First-principles data

- gaseous HfCp(OMe)2, name: (cyclopentadienyl)dimethoxohafnium: G0W0@ωB97X-D3(BJ)//ωB97X-D3(BJ) (remark: not checked against measurements) E_B of occupied level 19 (numbered from the HOMO, degenerate levels grouped) 38.8 eV
- gaseous Co(CO)(NO)(PMe3), name: carbonyl(nitrosyl)(trimethylphosphine)cobalt: G0W0@ωB97X-D3(BJ)//ωB97X-D3(BJ) (remark: not checked against measurements; spin-contaminated) E_B of occupied level 19 (numbered from the HOMO, degenerate levels grouped) 14.7 eV, E_B of occupied level 20 (numbered from the HOMO, degenerate levels grouped) 14.7 eV, E_B of occupied level 21 (numbered from the HOMO, degenerate levels grouped) 15.2 eV, E_B of occupied level 22 (numbered from the HOMO, degenerate levels grouped) 15.3 eV, E_B of occupied level 23 (numbered from the HOMO, degenerate levels grouped) 15.4 eV, E_B of occupied level 24 (numbered from the HOMO, degenerate levels grouped) 15.4 eV
- gaseous PdF(acac), name: (acetylacetonato)fluoropalladium: G0W0@ωB97X-D3(BJ)//ωB97X-D3(BJ) (remark: not checked against measurements) E_B of occupied level 19 (numbered from the HOMO, degenerate levels grouped) 17.4 eV, E_B of occupied level 20 (numbered from the HOMO, degenerate levels grouped) 18.5 eV, E_B of occupied level 21 (numbered from the HOMO, degenerate levels grouped) 20.0 eV, E_B of occupied level 22 (numbered from the HOMO, degenerate levels grouped) 23.2 eV, E_B of occupied level 23 (numbered from the HOMO, degenerate levels grouped) 24.5 eV, E_B of occupied level 24 (numbered from the HOMO, degenerate levels grouped) 25.3 eV
- gaseous Rh(MeCp)(C2H4), name: (ethylene)(methylcyclopentadienyl)rhodium: G0W0@ωB97X-D3(BJ)//ωB97X-D3(BJ) (remark: not checked against measurements) E_B of occupied level 19 (numbered from the HOMO, degenerate levels grouped) 21.4 eV, E_B of occupied level 20 (numbered from the HOMO, degenerate levels grouped) 22.7 eV, E_B of occupied level 21 (numbered from the HOMO, degenerate levels grouped) 23.3 eV, E_B of occupied level 22 (numbered from the HOMO, degenerate levels grouped) 24.0 eV, E_B of occupied level 23 (numbered from the HOMO, degenerate levels grouped) 27.0 eV
- gaseous IrCp(NCMe), name: (acetonitrile)(cyclopentadienyl)iridium: G0W0@ωB97X-D3(BJ)//ωB97X-D3(BJ) (remark: not checked against measurements) E_B of occupied level 19 (numbered from the HOMO, degenerate levels grouped) 27.9 eV
- gaseous Ru(vtms)(CO)3, name: tricarbonyl(vinyltrimethylsilane)ruthenium: G0W0@ωB97X-D3(BJ)//ωB97X-D3(BJ) (remark: not checked against measurements) E_B of occupied level 19 (numbered from the HOMO, degenerate levels grouped) 18.9 eV, E_B of occupied level 20 (numbered from the HOMO, degenerate levels grouped) 22.3 eV, E_B of occupied level 21 (numbered from the HOMO, degenerate levels grouped) 23.0 eV, E_B of occupied level 22 (numbered from the HOMO, degenerate levels grouped) 23.7 eV, E_B of occupied level 23 (numbered from the HOMO, degenerate levels grouped) 34.5 eV